rev-vdW-DF2 run on amorphous SiO2 with 4.1 OH per nm², band of the bend of OH bonded to Si (mixed with the antisymmetric Si-O stretch of OH bonded to Si; the 2nd highest in wavenumber of 3 such; one mode per cell) at the reacting site after the step (O)2Hf(NEtMe)2* + H2O → (O)2Hf(NEtMe)(OH)* + HNEtMe (earlier: Hf(NEtMe)4 binds at O-H and loses NEtMe as HNEtMe, then the grafted group loses NEtMe as HNEtMe to another O-H), 1.5 nm² cell (remark: not checked against measurements; one small patch, and a learned potential made the glass; the product may have lower forms) finished: IR band intensity per simulation cell (electric field along the surface normal) = 15 km/mol
PBEsol run on Si(110) surface with all other sites capped by H, band of the Si-Cl stretch of Cl bonded to Si (one mode per cell) at the reacting site after the step SnCl4(g) → SnCl3* + Cl* (at two bonded surface atoms (bare Si and bare Si)), supercell cross-section 1.3 nm² (remark: not checked against measurements; the product may have lower forms) finished: IR band intensity per simulation cell (electric field along the surface normal) = 5.2 km/mol